At the HSE06 level, α′-digallium trisulfide (space group Cc, no. 9) shows a net moment of 0.00 μB/atom.

At the HSE06 level, tetragonal GaCd₂CuTe₄ (space group I4̄2m, no. 121) shows a net moment of 0.00 μB/atom.

At the r2SCAN+rVV10 level, tetragonal GdLiCl₄ (space group I4₁/a, no. 88) (remark: the magnetic order is undecided) shows a net moment of 1.17 μB/atom.

According to r2SCAN, ScIn3 (space group I4/mmm) has a net moment of 0.00 μB/atom.

At the r2SCAN level, hexagonal NaGeN (space group P6₃mc, no. 186) shows a net moment of 0.00 μB/atom.

According to r2SCAN, tetragonal GeSiS₄ (space group I4̄, no. 82) has a net moment of 0.00 μB/atom.

According to HSE06, triclinic PbBa₂O₃ (space group P1̄, no. 2) has a net moment of 0.00 μB/atom.

According to r2SCAN, tetragonal Fe₄NaB₄ (space group P4₂/n, no. 86) has a net moment of 0.00 μB/atom.

At the r2SCAN level, cubic zinc fluorozirconate shows a net moment of 0.00 μB/atom.

At the optB86b-vdW level, ScInTe3 (space group P3m1) shows a net moment of 0.00 μB/atom.

At the r2SCAN+rVV10 level, triclinic In₂AgTe₃I (space group P1, no. 1) shows a net moment of 0.00 μB/atom.

According to r2SCAN, orthorhombic Be₂MgSe₃ (space group Cmc2₁, no. 36) has a net moment of 0.00 μB/atom.

At the r2SCAN level, rhombohedral ZrHf₂C₂ (space group R3̄m, no. 166) shows a net moment of 0.00 μB/atom.

According to r2SCAN, tetragonal Pt₂Fe₃ (space group I4/mmm, no. 139) has a net moment of 2.03 μB/atom.

At the r2SCAN level, cubic magnesium difluoride (space group Pa3̄, no. 205) shows a net moment of 0.00 μB/atom.

At the r2SCAN+U level, alpha-iron(II) sulphate (space group Cmcm, no. 63) shows a net moment of 0.00 μB/atom.